DFT results

Task: estimate the r²SCAN+rVV10 result for a neutral Li interstitial in Ba3Ti2MnO9 (space group P-3m1) (45-atom cell, from the pure elements).
Answer: ΔE_f 0.1 eV

Task: estimate the HSE06 result for neutral vanadium on the Ag site in KAg₂VO₄ (space group I4̄2m, #121) (32-atom cell, from the pure elements) (remark: doubtful: it includes the strain energy of another functional's geometry).
Answer: ΔE_f -1.9 eV

Q: What does r²SCAN+D3(BJ)-ATM give for the v_In[0] defect (site 2 of 4) in ordered In₀.₈Al₀.₂N (space group Cm, #8) (30-atom cell, from the pure elements)?
A: The ΔE_f is 6.5 eV.

Q: What does MACE-MPA-0 (machine-learned potential) give for the Rh_V[0] defect (next to 8 V) in V₈Rh (space group I4/mmm, #139) (27-atom cell, Rh-rich)?
A: The ΔE_f is -1.0 eV.

Task: estimate the HSE06 result for a neutral O vacancy (next to 5 Ca and 1 Zn) in Ca3ZnO4 (space group Cmmm) (32-atom cell, from the pure elements) (remark: doubtful: it includes the strain energy of another functional's geometry).
Answer: ΔE_f 6.0 eV

Task: estimate the LDA result for the v_B[0] defect in InAl₂BAs₄ (space group R3m, #160) (32-atom cell, from the pure elements) (remark: doubtful: it includes the strain energy of another functional's geometry).
Answer: ΔE_f -0.8 eV

Task: estimate the r2SCAN result for the Nᵢ[0] defect in Ta₅WMo₆ (space group Immm, #71) (24-atom cell, from the pure elements).
Answer: ΔE_f -0.8 eV

Q: What does HSE06 give for a neutral Co vacancy (next to 4 Al and 4 Ga) in Co4GaAl3 (space group Pmmm) (32-atom cell, from the pure elements) (remark: doubtful: it includes the strain energy of another functional's geometry)?
A: The ΔE_f is 0.4 eV.